DFT results

crystal, space group, case, method, remark, surface energy γ [J/m2]
Hf2Mo3Si4(010) surface, "P2_1/c, monoclinic", film thickness 10.0 Å, r2SCAN+SOC, -, 2.37
Co4PtNi4(110) surface, "I4/mmm, tetragonal", film thickness 15.9 Å, DFT-PBEsol, -, 2.99
Ti2AgCu3(11-20) surface, "P3m1, trigonal", film thickness 5.4 Å, vdW-DF2, doubtful: it includes the strain energy of another functional's geometry, 0.99
MgGaAs(100) surface, "C2, monoclinic", film thickness 7.4 Å, DFT (LDA), doubtful: it includes the strain energy of another functional's geometry, 0.65
arsenopyrite-type RhP2(100) surface, -, film thickness 5.3 Å, DFT-HSE06, doubtful: it includes the strain energy of another functional's geometry, 1.36
TiAu2Al(110) surface, "Fm-3m, cubic", film thickness 6.8 Å, MACE-MPA-0 (machine-learned potential), -, 1.08
Li2TaO3(010) surface, "C2/m, monoclinic", film thickness 8.8 Å, DFT (LDA), -, 2.21
FePd2Cu(100) surface, "I4/mmm, tetragonal", film thickness 5.8 Å, EAM (force field), -, 1.66
YbNi4As2(001) surface, "P4_2/mnm, tetragonal", film thickness 7.4 Å, DFT-r2SCAN, -, 1.67
TaAu5(10-10) surface, "P-62m, hexagonal", film thickness 4.3 Å, EAM (force field), -, 0.99
Ba2GaSnAs(100) surface, "P2_1/m, monoclinic", film thickness 22.6 Å, DFT (LDA), doubtful: it includes the strain energy of another functional's geometry, 0.43
YbNi2Si2(100) surface, "I4/mmm, tetragonal", film thickness 3.9 Å, DFT-HSE06, doubtful: it includes the strain energy of another functional's geometry, 1.48